Crystal  Symmetry  Method  Formation energy [eV per atom]
O1-NiO2  P-3m1  r²SCAN  -0.88